1. surface reaction H2O_ads → OH_ads + H_ads on Mo(321) with 3.0 × 10¹⁴ cm⁻² of preadsorbed (CH3)3CN, supercell area of 1.67 nm²: harmonic transition-state theory on rev-vdW-DF2 (remark: this method missed its lab check on clean surfaces' barriers; the layer has a lower arrangement that the search missed; counts from the reactant's rearranged layer; the top may be too high, as its layer is in a higher form than the reactant's; the search may have missed a lower arrangement of the layer; any barrier to entering the layer is left out) log10 of the reaction probability per collision from the gas (300 °C, if the layer doesn't block it) 0.0
2. hexagonal aluminum nitride (space group P63mc), substitutional C on the N site at a pure-edge threading dislocation (b = a), Burgers vector 1/3⟨11-20⟩, line along [0001], glide plane (1-100), core structure: 4 ring, one defect per 10.0 Å of line: dielectric-dependent r²SCAN hybrid on r²SCAN geometries (remark: the same calculation in r2SCAN missed its lab check in Si) binding energy to the dislocation (positive if they attract, charge -1) 2.05 eV
3. wurtzite ZnO (space group P63mc), Pt migration by the interstitial mechanism, path: the lowest for long-range travel within one plane, charge 0: PBEsol (remark: not checked against measurements) migration barrier 1.30 eV
4. α-aluminum oxide, Rh dopant on an Al site (Rh(Al)), charge -2, spin 1, about C3 symmetry, nucleus: O with 4 Al at 1.80 to 2.08 Å, 4.25 Å from the atom with the most spin, mean of 3 alike: r²SCAN on HSE06 geometries net spin on the atom (in its Voronoi cell) 0.003 electrons
5. cubic Zn4SeS3 (space group P-43m), interstitial Ti (Ti(i)), ordered phase of the alloy: HSE06 (remark: a lower state may be missing; less sure for a partly filled d or f shell; a charge may not be stable; the host's gap may be too narrow; this method missed its lab check) transition level above valence band (+3/+2) 0.29 eV, transition level below conduction band (+3/+2) 2.74 eV
6. amorphous In-Ga-O with In:Ga = 1:2, Ga atom (with a share of the trapped electrons; neighbours O at 1.84, 1.89 and 1.94 Å; nearest metal In at 2.74 Å; 1.8 Å from the defect) at an O vacancy (charge 0; the missing O was bonded to 2 In and 1 Ga; nearest metals In at 1.8 Å, Ga at 1.8 Å, In at 2.5 Å, Ga at 3.6 Å and Ga at 3.6 Å): r2SCAN (remark: not checked against measurements; a learned potential made the glass; with the core hole its sign may differ) initial-state Ga 1s binding-energy shift (relative to its element's mean in the defect-free film) 0.08 eV, initial-state Ga 1s binding-energy shift (relative to the same atom without the defect) 0.35 eV
7. unpassivated (110) face of rutile-structured SnO2, ordered monolayer of the sulfonic acid C10H5F17O3S (R-SO3H → RSO3* + H*, R = 1H,1H,2H,2H-perfluorodecyl, H* on a surface anion), areal density 2.33 nm⁻², 1-molecule supercell: rev-vdW-DF2 (remark: this kind of calculation missed its lab check; sensitive to the slab's thickness; such tilts were far too large) tilt of the tails from the surface normal 56 degrees
8. wurtzite GaN (space group P63mc), interstitial Ta, net spin 1 μB at charge +4 and 0 μB at charge +3, in a metastable form at charge +3: r2SCAN (remark: the same atoms are lower as another defect; such barriers missed their lab check, and real ones can be far lower) classical capture barrier from the configuration-coordinate curves (electron capture at charge +4) 0.37 eV, Marcus capture barrier (electron capture at charge +4) 0.05 eV, classical capture barrier from the configuration-coordinate curves (hole capture at charge +3) 0.15 eV, Marcus capture barrier (hole capture at charge +3) 0.07 eV
9. a-SiO2 slab with a surface OH concentration of 4.1 per nm², reaction (O)2SiH(NMe2)* + H2O → (O)2SiH(OH)* + HNMe2 (co-reactant's ligand exchange; following O-H* + SiH(NMe2)3 → O-SiH(NMe2)2* + HNMe2 and then O-H* + O-SiH(NMe2)2* → (O)2SiH(NMe2)* + HNMe2; the grafted Si is bonded to two O of the surface), cell area 1.45 nm²: transition-state theory on HSE06-D3(BJ)//r²SCAN+rVV10 (remark: r2SCAN+rVV10 missed its lab check on barriers; one patch of a glass that a learned potential made) log10 of the rate of crossing the barrier in s⁻¹ (from the gas at 1 Torr, per free site, 100 °C) -2.0, log10 of the rate of crossing the barrier in s⁻¹ (from the gas at 1 Torr, per free site, 200 °C) -1.3, log10 of the rate of crossing the barrier in s⁻¹ (from the gas at 1 Torr, per free site, 300 °C) -0.8, log10 of the rate of crossing the barrier in s⁻¹ (from the gas at 1 Torr, per free site, 400 °C) -0.5, log10 of the rate constant of crossing the barrier in s⁻¹ (from the adsorbed state, 100 °C) 2.8, log10 of the rate constant of crossing the barrier in s⁻¹ (from the adsorbed state, 200 °C) 4.7
10. hexagonal vanadium disilicide (space group P6222), C40 structure, (0001)[-12-10] shear, all other stress components relaxed: r2SCAN strain normal to the plane (at 1.4% shear strain) 0.0 %, strain normal to the plane (at 3.5% shear strain) 0.1 %, strain normal to the plane (at 7% shear strain) 0.2 %, strain normal to the plane (at 10.5% shear strain) 0.5 %, strain normal to the plane (at 14% shear strain) 0.8 %, strain normal to the plane (at 17.5% shear strain) 1.4 %
11. Ru(CO)4 adsorbed on Al-terminated RuAl(100) with 14.9 × 10¹⁴ atoms/cm² of predeposited Al, supercell area of 1.07 nm²: r²SCAN+rVV10//rev-vdW-DF2 (remark: the same calculation in rev-vdW-DF2 missed its lab check on clean surfaces; the layer is metastable) adsorption energy (negative if bound) -3.83 eV
12. Ge-Ge bond cleavage in Ge(GeH3)(OH)2-GeH3 (a cluster model of germanium) by OH⁻ in aqueous solution, no extra explicit H2O, [etchant] = 1 M, associative mechanism: PBE0-D3(BJ)/SMD//B3LYP-D4 (remark: this method missed its lab check; the change with temperature is unreliable; with so few waters the barrier may be far off; ωB97M-V's barriers for Ge and SiGe are far above those from measured etch rates) log10 of the Eyring rate per bond in s⁻¹ (80 °C, 1 mol/L of etchant) 5.1
13. Ru(0001) with no preadsorbed species, band of the wag of NH2 bonded to two Ru (one mode per cell) at the reacting site before the step NH2* → NH* + H* (earlier: NH2 is adsorbed alone), 1.0 nm² surface cell: rev-vdW-DF2 (remark: such values missed their lab check in r2SCAN+rVV10) harmonic wavenumber 697 cm-1
14. Ga-Gd co-doped wurtzite AlN with 4.17% Ga and 4.17% Gd on the cation sites, stress-free, one Al44Ga2Gd2N48 SQS, homogeneous ferroelectric reversal along the path through the layered-hexagonal nonpolar reference: LDA (remark: the same calculation in r2SCAN+rVV10 missed its lab check; real films switch at far lower fields) intrinsic coercive field from the path's steepest slope (forward) 28.4 MV/cm, intrinsic coercive field from the path's steepest slope (backward) 28.6 MV/cm
15. H-covered 4H-SiC(11-20), reaction AlCH3(g) + H* → AlH(CH3)* (insertion in a surface bond) at a surface Si atom, 1.07 nm² cell: rev-vdW-DF2//r²SCAN+rVV10 (remark: not checked against measurements) adsorption energy before reaction (negative if bound) -0.43 eV, reaction energy (from the separated reactants to the product) -1.11 eV
16. amorphous multicomponent oxide with In, Ga and Zn cations in a mole ratio of 3:2:1, In atom (bonded to 5 O; 2.50 Å from the defect) at interstitial H (charge -1; as a hydroxyl; nearest metals In at 2.4 Å, Zn at 2.4 Å, In at 2.5 Å, Ga at 2.6 Å and In at 3.1 Å): r2SCAN (remark: such values missed their lab check, which had only other elements; a learned potential made the glass; metals trap two of the electrons, and in HSE06 such forms are almost never as stable as charge +1) quadrupole coupling C_Q of ¹¹⁵In 97 MHz, field-gradient asymmetry η 0.69
17. m-hafnia, In–C complex (In(Hf)–C(O)), charge 0, spin 1/2, on the O site with 3 Hf at a mean 2.08 Å, about C1 symmetry, nucleus: Hf with 7 O at 2.04 to 2.26 Å, 3.02 Å from the atom with the most spin: HSE06 (remark: the isotropic part lacks core polarization) isotropic ¹⁷⁷Hf hyperfine coupling a 28.9 MHz, axial ¹⁷⁷Hf hyperfine coupling b (A∥ = a + 2b) 1.94 MHz
18. product complex of the gas-phase protolysis Ru(MeCp)2 + HI → Ru(MeCp)I + MeCpH, singlet; MeCpH: 1-methylcyclopentadiene: r²SCAN-D4//ωB97X-D3(BJ) (remark: not checked against measurements) enthalpy at 298 K relative to the separated reactants -2.2 kJ/mol
19. a Ga vacancy near the interface of Si3N4 on the polar faces of Al0.25Ga0.75N, 3.2 Å into the Al0.25Ga0.75N from interface 1, the metal face, (0001), of Al0.25Ga0.75N against Si3N4, at a site bonded to 4 N: TASK (remark: one site in one model; one charge is only metastable; the defect moves or rebonds away from this site; the same calculation in HSE06 missed its lab check) transition level above valence band of Al0.25Ga0.75N (+4/+3) -0.23 eV
20. BaZrO3 (perovskite, 8 f.u.) with Y-for-Zr substitution (×2) and O vacancy (×1), most favourable arrangement found, vanishing stress tensor, Pmm2, pseudocubic setting a ≤ b ≤ c, single domain at 0 K, mechanically clamped: PBEsol (remark: not checked against measurements; the cell is polar, so this may be a frozen ferroelectric's response) permittivity between fields of ±1 MV/cm (along a) 50.0, polarization induced by 1 MV/cm (along a) 4.34 μC/cm², energy density stored at 1 MV/cm (along a) 2.16 J/cm³
21. wurtzite InN (space group P63mc), C on In's site, charge +1, C relaxed off the site, no free-carrier scattering, 1e20 defects/cm³, averaged over directions: HSE06 (partly with r²SCAN force constants) + T-matrix and Boltzmann transport (remark: the same calculation in r2SCAN missed its lab check on dopants that give free carriers; from a small supercell, whose images affect the defect strongly; rough, as an atom is too loosely held to be harmonic) lattice thermal conductivity at 300 K (with only the defect's mass change) 75.4 W/(m K)
22. bilayer of WSiGeN4 (N-Ge-N-W-N-Si-N from the bottom) on MoSi2N4 in AbBcBbA BaAcAaB stacking, stacking sequence read from the bottom up, capital letters denote anions, lattice-matched by strain: rev-vdW-DF2 with spin-orbit coupling (remark: not checked against measurements) valence band maximum relative to the vacuum above (at Γ) -4.864 eV, share of the valence band maximum on layer 1 from the bottom 96 %, share of the valence band maximum on layer 2 from the bottom 4 %, conduction band minimum relative to the vacuum above (at K) -3.439 eV, share of the conduction band minimum on layer 1 from the bottom 0.00 %, share of the conduction band minimum on layer 2 from the bottom 100 %
23. the reaction cyclo[CCH2CH2CCHCH2CHCH]* + O* → cyclo[CCCH2CH2CCHCH2CH]* + OH* on Ir(100): optB88-vdW//rev-vdW-DF2 (remark: not checked against measurements) reaction energy (each species adsorbed separately) -0.53 eV
24. HfSiO4 (space group I41/amd), F on O's site next to Si on Hf's site, charge -1, atom: Si with 3 O at 1.83 to 1.96 Å, part of the defect: r²SCAN ΔSCF (remark: such values missed their lab check; the frozen core may make Si's shifts 10 to 20% too large) core-level Si 2p binding-energy shift (relative to the perfect crystal) -1.60 eV, initial-state part of the Si 2p shift (relative to the perfect crystal) -1.66 eV, final-state (screening) part of the Si 2p shift (relative to the perfect crystal) 0.06 eV